First-principles data

## nitrogen incorporated in place of oxygen in an amorphous oxide of In, Ga and Zn in the atomic ratio 3:1:2, at an O site with original In–O bond lengths of 2.10, 2.18, 2.21 and 2.27 Å
HSE06 (relaxed in HSE06) results
remark: a learned potential made the glass; not checked against measurements, and a related check on crystals missed; one site in one model
incorporation energy of ½N₂ into the O vacancy (initial charge 0, final charge -1, Fermi energy at the CBM, negative if exothermic): 0.40 eV
incorporation energy of ½N₂ into the O vacancy (initial charge +2, final charge -1, Fermi energy at the CBM, negative if exothermic): 0.72 eV

## fluorine incorporated in place of oxygen in an amorphous oxide of In, Ga and Zn in the atomic ratio 1:3:6, averaged across sites
r2SCAN results
remark: a learned potential made the glass; not checked against measurements
incorporation energy of ½F₂ into the O vacancy (initial charge 0, final charge +1, Fermi energy at the CBM, negative if exothermic): -4.53 eV
incorporation energy of ½F₂ into the O vacancy (initial charge +2, final charge +1, Fermi energy at the CBM, negative if exothermic): -4.52 eV

## F_O defect in melt-quenched amorphous InGaZnO₄ (quench rate: 270 K/ps), O site, original bond lengths 1.88 Å (Ga), 2.08 Å (In), 2.28 Å (Zn), 2.36 Å (In)
r2SCAN results
remark: a learned potential made the glass; not checked against measurements; one site in one model
incorporation energy of ½F₂ into the O vacancy (initial charge 0, final charge +1, Fermi energy at the CBM, negative if exothermic): -4.13 eV
incorporation energy of ½F₂ into the O vacancy (initial charge +2, final charge +1, Fermi energy at the CBM, negative if exothermic): -4.31 eV

## nitrogen incorporated in place of oxygen in an amorphous oxide of In, Ga and Zn in the atomic ratio 1:1:4, on a fourfold-coordinated O site with Zn (1.87, 1.92, 1.93 Å) and In (2.24 Å) neighbors in the pristine host
HSE06 results
remark: a learned potential made the glass; not checked against measurements, and a related check on crystals missed; one site in one model
incorporation energy of ½N₂ into the O vacancy (initial charge 0, final charge -1, Fermi energy at the CBM, negative if exothermic): 1.13 eV
incorporation energy of ½N₂ into the O vacancy (initial charge +2, final charge -1, Fermi energy at the CBM, negative if exothermic): 0.16 eV

## N on O's site in amorphous In-Ga oxide (In:Ga = 1:1), at an O site originally bonded to Ga at 1.82 Å, In at 2.03 Å, Ga at 2.11 Å
HISS results
remark: a learned potential made the glass; not checked against measurements, and a related check on crystals missed; one site in one model; includes a lasting rearrangement of the glass
incorporation energy of ½N₂ into the O vacancy (initial charge 0, final charge -1, Fermi energy at the CBM, negative if exothermic): 0.22 eV
incorporation energy of ½N₂ into the O vacancy (initial charge +2, final charge -1, Fermi energy at the CBM, negative if exothermic): -2.25 eV

## N on O's site in amorphous Ga2O3, at an O site originally bonded to Ga at 1.81 Å, Ga at 1.89 Å, Ga at 1.90 Å
HSE06 (relaxed in HSE06) results
remark: a learned potential made the glass; not checked against measurements, and a related check on crystals missed; one site in one model
incorporation energy of ½N₂ into the O vacancy (initial charge 0, final charge -1, Fermi energy at the CBM, negative if exothermic): -0.29 eV
incorporation energy of ½N₂ into the O vacancy (initial charge +2, final charge -1, Fermi energy at the CBM, negative if exothermic): -3.38 eV

## substitutional F on the O site in amorphous Ga-Zn-O (Ga:Zn = 5:1), at the oxygen site whose three bonds to gallium measured 1.85, 1.85 and 1.89 Å before defect formation
HSE06 results
remark: a learned potential made the glass; not checked against measurements; one site in one model; a lower form of another sort isn't counted
incorporation energy of ½F₂ into the O vacancy (initial charge 0, final charge +1, Fermi energy at the CBM, negative if exothermic): -2.90 eV
incorporation energy of ½F₂ into the O vacancy (initial charge +2, final charge +1, Fermi energy at the CBM, negative if exothermic): -3.24 eV

## N on O's site in amorphous In-Ga-Zn oxide (In:Ga:Zn = 2:1:2), at an O site originally bonded to Zn at 2.03 Å, Zn at 2.08 Å, In at 2.11 Å, In at 2.25 Å
r2SCAN results
remark: a learned potential made the glass; not checked against measurements, and a related check on crystals missed; one site in one model
incorporation energy of ½N₂ into the O vacancy (initial charge 0, final charge -1, Fermi energy at the CBM, negative if exothermic): 0.78 eV
incorporation energy of ½N₂ into the O vacancy (initial charge +2, final charge -1, Fermi energy at the CBM, negative if exothermic): 1.65 eV

## F on O's site in amorphous In-Ga oxide (In:Ga = 1:2), mean over sites
HSE06 results
remark: a learned potential made the glass; not checked against measurements
incorporation energy of ½F₂ into the O vacancy (initial charge 0, final charge +1, Fermi energy at the CBM, negative if exothermic): -4.18 eV
incorporation energy of ½F₂ into the O vacancy (initial charge +2, final charge +1, Fermi energy at the CBM, negative if exothermic): -4.56 eV

## F on O's site in amorphous In-Ga-Zn oxide (In:Ga:Zn = 1:1:2), at an O site originally bonded to In at 2.04 Å, Zn at 2.07 Å, Zn at 2.10 Å, In at 2.17 Å
DD-PBE0 results
remark: a learned potential made the glass; not checked against measurements; one site in one model
incorporation energy of ½F₂ into the O vacancy (initial charge 0, final charge +1, Fermi energy at the CBM, negative if exothermic): -3.21 eV
incorporation energy of ½F₂ into the O vacancy (initial charge +2, final charge +1, Fermi energy at the CBM, negative if exothermic): -5.38 eV

## nitrogen incorporated in place of oxygen in an amorphous oxide of In, Ga and Zn in the atomic ratio 4:2:3, 4-fold O site, pre-defect distances 1.89/1.92 Å to Ga and 2.29/2.30 Å to In
HSE06 (relaxed in HSE06) results
remark: a learned potential made the glass; not checked against measurements, and a related check on crystals missed; one site in one model
incorporation energy of ½N₂ into the O vacancy (initial charge 0, final charge -1, Fermi energy at the CBM, negative if exothermic): -0.45 eV
incorporation energy of ½N₂ into the O vacancy (initial charge +2, final charge -1, Fermi energy at the CBM, negative if exothermic): 0.41 eV

## substitutional F on the O site in amorphous Ga-Zn-O (Ga:Zn = 1:1), O site originally coordinated by Ga (1.80 Å) and two Zn (1.85 and 1.96 Å)
r2SCAN results
remark: a learned potential made the glass; not checked against measurements; one site in one model; includes a lasting rearrangement of the glass
incorporation energy of ½F₂ into the O vacancy (initial charge 0, final charge +1, Fermi energy at the CBM, negative if exothermic): -3.70 eV
incorporation energy of ½F₂ into the O vacancy (initial charge +2, final charge +1, Fermi energy at the CBM, negative if exothermic): -4.79 eV

## substitutional F on the O site in amorphous In-Zn-O (In:Zn = 1:1), O site whose first coordination shell was Zn at 1.93, 1.95 and 2.18 Å plus In at 2.05 Å
DD-PBE0 results
remark: a learned potential made the glass; not checked against measurements; one site in one model
incorporation energy of ½F₂ into the O vacancy (initial charge 0, final charge +1, Fermi energy at the CBM, negative if exothermic): -3.85 eV
incorporation energy of ½F₂ into the O vacancy (initial charge +2, final charge +1, Fermi energy at the CBM, negative if exothermic): -4.02 eV

## nitrogen incorporated in place of oxygen in an amorphous oxide of In, Ga and Zn in the atomic ratio 3:1:1, on O site, pre-defect bond distances 2.07 Å to Zn and 2.12/2.16/2.22 Å to In
HSE06 results
remark: a learned potential made the glass; not checked against measurements, and a related check on crystals missed; one site in one model
incorporation energy of ½N₂ into the O vacancy (initial charge 0, final charge -1, Fermi energy at the CBM, negative if exothermic): 0.12 eV
incorporation energy of ½N₂ into the O vacancy (initial charge +2, final charge -1, Fermi energy at the CBM, negative if exothermic): 0.07 eV

## N on O's site in amorphous In-Zn oxide (In:Zn = 1:5), at an O site originally bonded to Zn at 1.95 Å, Zn at 1.96 Å, Zn at 1.96 Å, Zn at 2.01 Å
HSE06 (relaxed in HSE06) results
remark: a learned potential made the glass; not checked against measurements, and a related check on crystals missed; one site in one model
incorporation energy of ½N₂ into the O vacancy (initial charge 0, final charge -1, Fermi energy at the CBM, negative if exothermic): 0.37 eV
incorporation energy of ½N₂ into the O vacancy (initial charge +2, final charge -1, Fermi energy at the CBM, negative if exothermic): 1.00 eV

## F on O's site in amorphous In-Ga oxide (In:Ga = 1:5), at an O site originally bonded to Ga at 1.87 Å, Ga at 1.94 Å, In at 2.16 Å
DD-PBE0 results
remark: a learned potential made the glass; not checked against measurements; one site in one model
incorporation energy of ½F₂ into the O vacancy (initial charge 0, final charge +1, Fermi energy at the CBM, negative if exothermic): -3.58 eV
incorporation energy of ½F₂ into the O vacancy (initial charge +2, final charge +1, Fermi energy at the CBM, negative if exothermic): -5.45 eV

## substitutional F on the O site in amorphous In-Zn-O (In:Zn = 5:1), 4-fold O site, pre-defect distances 1.97/2.01 Å to Zn and 2.16/2.18 Å to In
r2SCAN results
remark: a learned potential made the glass; not checked against measurements; one site in one model
incorporation energy of ½F₂ into the O vacancy (initial charge 0, final charge +1, Fermi energy at the CBM, negative if exothermic): -5.73 eV
incorporation energy of ½F₂ into the O vacancy (initial charge +2, final charge +1, Fermi energy at the CBM, negative if exothermic): -4.21 eV

## F on O's site in amorphous In-Ga-Zn oxide (In:Ga:Zn = 1:2:1), at an O site originally bonded to Ga at 1.84 Å, Zn at 1.92 Å, In at 2.10 Å
HSE06 results
remark: a learned potential made the glass; not checked against measurements; one site in one model
incorporation energy of ½F₂ into the O vacancy (initial charge 0, final charge +1, Fermi energy at the CBM, negative if exothermic): -4.41 eV
incorporation energy of ½F₂ into the O vacancy (initial charge +2, final charge +1, Fermi energy at the CBM, negative if exothermic): -4.49 eV

## fluorine incorporated in place of oxygen in an amorphous oxide of In, Ga and Zn in the atomic ratio 2:3:1, averaged across sites
HSE06 (relaxed in HSE06) results
remark: a learned potential made the glass; not checked against measurements
incorporation energy of ½F₂ into the O vacancy (initial charge 0, final charge +1, Fermi energy at the CBM, negative if exothermic): -4.07 eV
incorporation energy of ½F₂ into the O vacancy (initial charge +2, final charge +1, Fermi energy at the CBM, negative if exothermic): -4.52 eV

## fluorine incorporated in place of oxygen in an amorphous oxide of In, Ga and Zn in the atomic ratio 3:2:1, 4-fold O site, pre-defect distances 1.88/1.89 Å to Ga and 2.25/2.29 Å to In
HSE06 (relaxed in HSE06) results
remark: a learned potential made the glass; not checked against measurements; one site in one model
incorporation energy of ½F₂ into the O vacancy (initial charge 0, final charge +1, Fermi energy at the CBM, negative if exothermic): -4.19 eV
incorporation energy of ½F₂ into the O vacancy (initial charge +2, final charge +1, Fermi energy at the CBM, negative if exothermic): -4.66 eV

## substitutional N on the O site in amorphous In-Ga-O (In:Ga = 3:1), on O site, pre-defect bond distances 1.95 Å to Ga and 2.14/2.26/2.45 Å to In
HSE06 (relaxed in HSE06) results
remark: a learned potential made the glass; not checked against measurements, and a related check on crystals missed; one site in one model
incorporation energy of ½N₂ into the O vacancy (initial charge 0, final charge -1, Fermi energy at the CBM, negative if exothermic): 0.71 eV
incorporation energy of ½N₂ into the O vacancy (initial charge +2, final charge -1, Fermi energy at the CBM, negative if exothermic): 1.01 eV

## Cl on O's site in amorphous In-Ga-Zn oxide (In:Ga:Zn = 2:1:1), at an O site originally bonded to Zn at 1.99 Å, Zn at 2.02 Å, In at 2.15 Å, In at 2.17 Å
HSE06 results
remark: a learned potential made the glass; not checked against measurements; one site in one model
incorporation energy of ½Cl₂ into the O vacancy (initial charge 0, final charge +1, Fermi energy at the CBM, negative if exothermic): -2.02 eV
incorporation energy of ½Cl₂ into the O vacancy (initial charge +2, final charge +1, Fermi energy at the CBM, negative if exothermic): -2.61 eV

## nitrogen incorporated in place of oxygen in an amorphous oxide of In, Ga and Zn in the atomic ratio 5:1:6, 3-fold O site, pre-defect distances 1.90/1.93 Å to Zn and 2.09 Å to In
r2SCAN results
remark: a learned potential made the glass; not checked against measurements, and a related check on crystals missed; one site in one model
incorporation energy of ½N₂ into the O vacancy (initial charge 0, final charge -1, Fermi energy at the CBM, negative if exothermic): 0.93 eV
incorporation energy of ½N₂ into the O vacancy (initial charge +2, final charge -1, Fermi energy at the CBM, negative if exothermic): 1.61 eV

## fluorine incorporated in place of oxygen in an amorphous oxide of In, Ga and Zn in the atomic ratio 4:1:1, on O site, pre-defect bond distances 1.98 Å to Ga and 2.11/2.23/2.43 Å to In
DD-PBE0 results
remark: a learned potential made the glass; not checked against measurements; one site in one model
incorporation energy of ½F₂ into the O vacancy (initial charge +2, final charge +1, Fermi energy at the CBM, negative if exothermic): -4.60 eV

## substitutional F on the O site in amorphous Ga-Zn-O (Ga:Zn = 1:5), O site originally coordinated by Ga (1.81 Å) and two Zn (1.86 and 1.92 Å)
HSE06 results
remark: a learned potential made the glass; not checked against measurements; one site in one model
incorporation energy of ½F₂ into the O vacancy (initial charge 0, final charge +1, Fermi energy at the CBM, negative if exothermic): -4.06 eV
incorporation energy of ½F₂ into the O vacancy (initial charge +2, final charge +1, Fermi energy at the CBM, negative if exothermic): -4.12 eV

## chlorine incorporated in place of oxygen in an amorphous oxide of In, Ga and Zn in the atomic ratio 1:3:2, on O site, pre-defect bond distances 1.89 Å to Ga and 1.99/1.99/2.00 Å to Zn
HSE06 results
remark: a learned potential made the glass; not checked against measurements; one site in one model; includes a lasting rearrangement of the glass
incorporation energy of ½Cl₂ into the O vacancy (initial charge 0, final charge +1, Fermi energy at the CBM, negative if exothermic): -1.82 eV
incorporation energy of ½Cl₂ into the O vacancy (initial charge +2, final charge +1, Fermi energy at the CBM, negative if exothermic): -1.37 eV

## nitrogen incorporated in place of oxygen in an amorphous oxide of In, Ga and Zn in the atomic ratio 2:1:3, site: O, original neighbors: In 2.05 Å, Zn 2.16 Å, In 2.28 Å, In 2.29 Å
HSE06 (relaxed in HSE06) results
remark: a learned potential made the glass; not checked against measurements, and a related check on crystals missed; one site in one model
incorporation energy of ½N₂ into the O vacancy (initial charge 0, final charge -1, Fermi energy at the CBM, negative if exothermic): 1.20 eV
incorporation energy of ½N₂ into the O vacancy (initial charge +2, final charge -1, Fermi energy at the CBM, negative if exothermic): 1.76 eV

## substitutional F on the O site in amorphous In-Zn-O (In:Zn = 1:3), at an O site with original Zn–O bond lengths of 1.92, 1.96, 1.99 and 2.02 Å
HSE06 (relaxed in HSE06) results
remark: a learned potential made the glass; not checked against measurements; one site in one model; includes a lasting rearrangement of the glass
incorporation energy of ½F₂ into the O vacancy (initial charge 0, final charge +1, Fermi energy at the CBM, negative if exothermic): -4.81 eV
incorporation energy of ½F₂ into the O vacancy (initial charge +2, final charge +1, Fermi energy at the CBM, negative if exothermic): -4.11 eV